First-principles data

Compound	Symmetry	Case	Theory	Remark	Result
Co2 Ni1 Pd1 Rh4 Sc8	P2/m	-	DFT-r2SCAN	-	mean density of states in a window of roughly ±0.4 eV centred on E_F 0.556 states/eV per atom; E_mix (ref. Sc₄Rh₂CoPd and Sc₄Rh₂CoNi, both R-3m) 0.093 meV/atom
N7 Ti3 Zr4	P-1	neutral Ti-site vacancy (VTi) (site 2 of 2), 28-atom cell	DFT-PBEsol	-	mean density of states in a window of roughly ±0.4 eV centred on E_F 0.311 states/eV per atom
Cu1 Ga1 N1 Sr1	P4/nmm	neutral N antisite on the Ga site (NGa), 32-atom cell	r2SCAN+SOC	-	mean density of states in a window of roughly ±0.4 eV centred on E_F 0.307 states/eV per atom
B1 Co1 Ni1	Fdd2	Ga-on-Co substitution (GaCo), 1 in 8	HSE03	-	mean density of states in a window of roughly ±0.4 eV centred on E_F 0.416 states/eV per atom
Ga5Al3N6P2	Cm	B substituting for Al (site 3 of 3), 1 in 6	BEEF-vdW	-	mean density of states in a window of roughly ±0.4 eV centred on E_F 0.036 states/eV per atom
τ4-FeAl₃Si₂	Pbcn	Zn-on-Si substitution (ZnSi), 1 in 8	HLE17	doubtful: the average over energy may be far from the value at the Fermi level itself, and can even change the other way	mean density of states in a window of roughly ±0.4 eV centred on E_F 0.289 states/eV per atom
Pt2 S2 Te4 Zr1	P3m1	I-on-S substitution (IS) (site 2 of 2), 1 in 8	OFR2	-	mean density of states in a window of roughly ±0.4 eV centred on E_F 0.396 states/eV per atom
Sc3Ir2Cu	P4/mmm	neutral Sc-on-Ir antisite, 24-atom cell	DFT-HSE06	-	mean density of states in a window of roughly ±0.4 eV centred on E_F 0.390 states/eV per atom
Ag1 Co1 Cu3	I4mm	neutral Cu-site vacancy (VCu) (next to 4 Ag, 4 Co and 4 Cu), 25-atom cell	DFT-PBEsol	-	mean density of states in a window of roughly ±0.4 eV centred on E_F 0.691 states/eV per atom; spin polarization near the Fermi level -56.76 %; total spin magnetic moment of the cell 8.258 Bohr magnetons; maximum spin magnetic moment on a single atom 1.691 Bohr magnetons
Cu2 Se4 V1	P-42m	-	r2SCAN+D3(BJ)	-	mean density of states in a window of roughly ±0.4 eV centred on E_F 0.634 states/eV per atom
Ir1 Si1 Y2	C2	Pt-on-Ir substitution (PtIr), 1 in 7	r2SCAN+SOC	-	mean density of states in a window of roughly ±0.4 eV centred on E_F 0.689 states/eV per atom
Co1 Nb4 P1	P4/mcc	Te-on-P substitution (TeP), 1 in 4	DFT-PBEsol	-	mean density of states in a window of roughly ±0.4 eV centred on E_F 0.858 states/eV per atom